Calculated properties

- Ga4IrNi3Y2 in C222, #21, copper at the nickel position (4-fold site), 1 of 9 replaced: MACE-MPA-0 (machine-learned potential) energy of substitution 0.49 eV
- C2InNb4Ni in P-6m2, #187, cobalt at the nickel position, 1 of 4 replaced: HSE energy of substitution 0.88 eV
- ScTiHf2Pd12 in I4/mmm: mBEEF volume 15.2 Å³/atom
- AlCo7Si8 in P1, #1, intermediate pair: r²SCAN pair interaction energy (negative = attractive) 0.171 eV